Computed values

Crystal  Symmetry  Theory  Mean atomic volume [A^3/atom]
Ca2GeP2  Cmc21  HSEsol  21.9